r2SCAN run on OsAl (Pm-3m), dissolved Au, rich limits set by the pure elements or spontaneous vacancies, ignoring other compounds (remark: this method missed its lab check; this route is in doubt) finished: equilibrium activation energy of diffusion by Os vacancies, from its most stable site (Os-rich) = 4.34 eV, equilibrium activation energy of diffusion by Al vacancies, from its most stable site (Os-rich) = 8.30 eV, equilibrium activation energy of diffusion by Os vacancies, from its most stable site (Al-rich) = 3.45 eV, equilibrium activation energy of diffusion by Al vacancies, from its most stable site (Al-rich) = 10.96 eV